{"formula": "CaYScTe2Se2", "sg": "P2/m", "xc": "HSE06", "remark": "doubtful: it includes the strain energy of another functional's geometry", "energy of mixing from CaY2Te2Se2 and CaSc2Te2Se2 in the P2/m structure [meV/atom]": 13.66}